## amorphous SiO2 with 4.1 OH per nm², etch step (*O)3Si(OH) + HF(g) + NH3(g) → (*O)3SiF + H2O(g) + NH3(g) (HF replacing OH, with NH3 as the proton's relay), at a site where one Si atom starts bonded to O at 1.59, O at 1.61, O at 1.64, O at 1.65 Å, 1.45 nm² cell
r²SCAN+rVV10 results
remark: one patch of a glass that a learned potential made; one site of one small amorphous model; the surface is metastable, as it has a lower form
bond distance of the new Si–F bond in the final state: 1.58 Å